O vacancy with 2 Al in place of Zr and Hf beside it near the interface of orthorhombic Hf0.5Zr0.5O2(100) on amorphous SiO2, 0.7 Å into the orthorhombic Hf0.5Zr0.5O2 from interface 1 / HSE06 (remark: one site in one model) / total spin moment in charge state -2: 0.00 Bohr magnetons